Calculated properties

[r2SCAN+rVV10] trigonal WSc2Ba3O9 in P-3m1, No. 164, neutral Sc self-interstitial (Sc_i), 30-atom supercell, referenced to the pure elements: formation energy E_f = 3.49 eV